Calculated properties

TiAl2 in Cmcm, (001) surface, 9.4 Å film by PBEsol => average nearest-neighbor distance 2.711 angstrom, z_max − z_min of the slab's atomic positions 7.553 angstrom, smallest interatomic separation 2.678 angstrom
trimagnesium diphosphide (Mg3P2) in P-3m1, no. 164, (10-11) facet, 12.5 Å film by PBEsol => average nearest-neighbor distance 2.511 angstrom, z_max − z_min of the slab's atomic positions 12.17 angstrom, smallest interatomic separation 2.386 angstrom
TaGa3 in I4/mmm, no. 139, (100) facet, 9.5 Å film by PBEsol => average nearest-neighbor distance 2.678 angstrom, z_max − z_min of the slab's atomic positions 7.860 angstrom, smallest interatomic separation 2.588 angstrom
ordered Zr0.5Ti0.5Si2 in Amm2, no. 38, (010) facet, 7.2 Å film by PBE => average nearest-neighbor distance 2.501 angstrom, z_max − z_min of the slab's atomic positions 6.012 angstrom, smallest interatomic separation 2.372 angstrom
IrCoAl2, thin (110)-oriented layer, about 8 Å thick, with Ti for the outermost Al by PBEsol => average nearest-neighbor distance 2.497 angstrom, thickness d from the bottommost to the topmost atom 6.533 angstrom, distance from a substituent to the closest unsubstituted atom of the slab 2.537 angstrom
ordered W0.5Mo0.5STe in Pm, no. 6, nanosheet, 1 layer by PBE+D3(BJ) => average nearest-neighbor distance 2.531 angstrom, thickness d from the bottommost to the topmost atom 3.470 angstrom, a 3.191 angstrom, b 6.229 angstrom
ordered SrZr0.5Ti0.5O3 in I4/m, no. 87, (100) facet, 5.7 Å film by PBE => average nearest-neighbor distance 2.025 angstrom, z_max − z_min of the slab's atomic positions 4.820 angstrom, smallest interatomic separation 1.781 angstrom
calcium magnesium silicide (CaMgSi) in P-6m2, no. 187, (11-20) facet, 6.9 Å film by PBEsol => average nearest-neighbor distance 2.771 angstrom, z_max − z_min of the slab's atomic positions 5.019 angstrom, smallest interatomic separation 2.603 angstrom
GaAlO3 in R-3, no. 148, (0001) facet, 8.8 Å film by PBEsol => average nearest-neighbor distance 1.855 angstrom, z_max − z_min of the slab's atomic positions 6.869 angstrom, smallest interatomic separation 1.775 angstrom
titanium monosulphide (TiS) in P-6m2, no. 187, (11-20) facet, 6.5 Å film by PBE => average nearest-neighbor distance 2.413 angstrom, z_max − z_min of the slab's atomic positions 5.307 angstrom, smallest interatomic separation 2.387 angstrom
ordered Hg0.5Cd0.5S0.5Te0.5 in P3m1, no. 156, (11-20) facet, 4.4 Å film by r2SCAN => average nearest-neighbor distance 2.538 angstrom, z_max − z_min of the slab's atomic positions 3.106 angstrom, smallest interatomic separation 2.461 angstrom
Sc2AlN3 in Cmc21, (100) surface, 16.0 Å film by PBEsol => average nearest-neighbor distance 1.965 angstrom, z_max − z_min of the slab's atomic positions 14.05 angstrom, smallest interatomic separation 1.883 angstrom
cubic gallium monoarsenide, (110) facet, 8.2 Å film by PBE => average nearest-neighbor distance 2.470 angstrom, z_max − z_min of the slab's atomic positions 6.616 angstrom, smallest interatomic separation 2.456 angstrom
high-temperature clinoenstatite (magnesium metasilicate), (001) facet, 9.8 Å film by PBEsol => average nearest-neighbor distance 1.687 angstrom, z_max − z_min of the slab's atomic positions 8.359 angstrom, smallest interatomic separation 1.558 angstrom
MoAs2 in C2/m, (100) surface, 15.8 Å film by PBEsol => average nearest-neighbor distance 2.541 angstrom, z_max − z_min of the slab's atomic positions 14.07 angstrom, smallest interatomic separation 2.445 angstrom
ordered GaTe0.5Se0.5 in P63mc, no. 186, nanosheet, 4 layers by r2SCAN+D3(BJ) => average nearest-neighbor distance 2.496 angstrom, thickness d from the bottommost to the topmost atom 29.66 angstrom, average spacing between adjacent layers 8.277 angstrom
TaWS4 in Pm, no. 6, nanosheet, 2 layers by r2SCAN+D3(BJ) => average nearest-neighbor distance 2.421 angstrom, thickness d from the bottommost to the topmost atom 9.212 angstrom, average spacing between adjacent layers 6.086 angstrom
Fe3Co2Ni in Cmmm, no. 65, (010) facet, 17.5 Å film by PBE => average nearest-neighbor distance 2.439 angstrom, z_max − z_min of the slab's atomic positions 15.75 angstrom, smallest interatomic separation 2.360 angstrom
In5Sb4Bi in Imm2, no. 44, (100) facet, 9.3 Å film by PBEsol => average nearest-neighbor distance 2.824 angstrom, z_max − z_min of the slab's atomic positions 7.825 angstrom, smallest interatomic separation 2.803 angstrom
ordered Ta0.5Nb0.5P in Pmm2, no. 25, (110) facet, 5.9 Å film by PBEsol => average nearest-neighbor distance 2.453 angstrom, z_max − z_min of the slab's atomic positions 4.873 angstrom, smallest interatomic separation 2.353 angstrom
Nb2S5 in Pmmn, no. 59, nanosheet, 1 layer by r2SCAN+D3(BJ) => average nearest-neighbor distance 2.256 angstrom, thickness d from the bottommost to the topmost atom 5.305 angstrom, a 4.527 angstrom, b 14.48 angstrom
CoCuAl3 in P3m1, no. 156, (11-20) facet, 8.1 Å film by PBEsol => average nearest-neighbor distance 2.395 angstrom, z_max − z_min of the slab's atomic positions 6.225 angstrom, smallest interatomic separation 2.315 angstrom
FeB-type hafnium monosilicide in Pnma, no. 62, (100) facet, 10.2 Å film by PBEsol => average nearest-neighbor distance 2.543 angstrom, z_max − z_min of the slab's atomic positions 8.630 angstrom, smallest interatomic separation 2.425 angstrom
ordered AlAs0.75Sb0.25 in R3m, no. 160, (11-20) facet, 10.4 Å film by PBE => average nearest-neighbor distance 2.492 angstrom, z_max − z_min of the slab's atomic positions 9.384 angstrom, smallest interatomic separation 2.442 angstrom
TaNbSe8 in P422, (110) surface, 8.3 Å film by PBEsol => average nearest-neighbor distance 2.450 angstrom, z_max − z_min of the slab's atomic positions 7.693 angstrom, smallest interatomic separation 2.373 angstrom
FePd in R-3m, (11-20) surface, 9.5 Å film by PBE => average nearest-neighbor distance 2.573 angstrom, z_max − z_min of the slab's atomic positions 8.144 angstrom, smallest interatomic separation 2.436 angstrom
rocksalt rubidium bromide in Fm-3m, no. 225, (110) facet, 12.1 Å film by PBEsol => average nearest-neighbor distance 3.356 angstrom, z_max − z_min of the slab's atomic positions 9.588 angstrom, smallest interatomic separation 3.325 angstrom
wurtzite AlAs in P63mc, (11-20) surface, 4.0 Å film by PBEsol => average nearest-neighbor distance 2.402 angstrom, z_max − z_min of the slab's atomic positions 2.449 angstrom, smallest interatomic separation 2.402 angstrom
RhCo in R-3m, no. 166, (11-20) facet, 6.6 Å film by PBE => average nearest-neighbor distance 2.497 angstrom, z_max − z_min of the slab's atomic positions 5.176 angstrom, smallest interatomic separation 2.397 angstrom
Ba2IrO4 in I4/mmm, (001) surface, 6.5 Å film by LDA => average nearest-neighbor distance 2.205 angstrom, z_max − z_min of the slab's atomic positions 4.041 angstrom, smallest interatomic separation 1.973 angstrom
ordered Cd0.5Zn0.5O in Cm, no. 8, (010) facet, 8.6 Å film by PBE => average nearest-neighbor distance 2.006 angstrom, z_max − z_min of the slab's atomic positions 7.055 angstrom, smallest interatomic separation 1.871 angstrom
RhAuPb4 in I422, no. 97, (100) facet, 10.4 Å film by PBEsol => average nearest-neighbor distance 2.815 angstrom, z_max − z_min of the slab's atomic positions 9.210 angstrom, smallest interatomic separation 2.715 angstrom